First-principles data

With r²SCAN, we obtain for an O atom (neighbours Zn at 1.95 Å (which has 4 O), Ga at 1.96 Å (5 O), Zn at 2.05 Å (5 O), In at 2.13 Å (5 O); 2.54 Å from the defect) at interstitial H (charge -1; as H on metal; nearest metals Zn at 1.7 Å, In at 1.8 Å, Ga at 2.9 Å, Zn at 3.0 Å and In at 3.2 Å) in InGaZnO4 in the amorphous state (remark: not checked against measurements; a learned potential made the glass; usually not the lowest form at this charge; includes a lasting rearrangement of the glass; without the cell's charged background, about 0.2 eV higher per unit of positive charge; with the core hole its sign may differ) an O 1s BE shift (initial state only) vs. mean O BE of the defect-free film of -0.53 eV and a defect-induced initial-state shift in the O 1s binding energy of the same atom of -0.46 eV.